| Compound | Case | Theory | Remark | Arrhenius activation energy of molecular desorption at 250 °C [eV] | lg(A/s⁻¹) for desorption of the undissociated molecule, T = 250 °C | log10 of the molecular desorption rate constant in s⁻¹ at 150 °C | log10 of the molecular desorption rate constant in s⁻¹ at 250 °C | log10 of the molecular desorption rate constant in s⁻¹ at 350 °C | log10 of the molecular desorption rate constant in s⁻¹ at 450 °C |
|---|---|---|---|---|---|---|---|---|---|
| amorphous SiO2 with 4.1 OH per nm² | diethyl disulfide adsorbed, 1.45 nm² cell | transition-state theory on r2SCAN+rVV10 | not checked against measurements; one patch of a glass that a learned potential made; the slab has a lower form | 0.92 | 16.9 | 5.9 | 8.1 | 9.5 | 10.5 |